Computed values

Task: estimate the HSE06 result for the (10-11) surface of NiCu2Sn4 in R-3m (10.8 Å film).
Answer: electronic DOS in a window of about ±0.2 eV centered on the Fermi energy 0.303 states/eV per atom